| compound | symmetry | theory | formation enthalpy [eV/atom] |
|---|---|---|---|
| monoclinic Ca3ScAlSiS8 | P21/c, monoclinic | r²SCAN | -1.76 |
| Sr3Ga2V3O12 | Ia-3d | r²SCAN | -2.71 |
| hexagonal Sc2(CN2)3 | P63/mcm, hexagonal | r²SCAN | -0.83 |
| orthorhombic NiRu2Al3 | Pmma, orthorhombic | r²SCAN | -0.77 |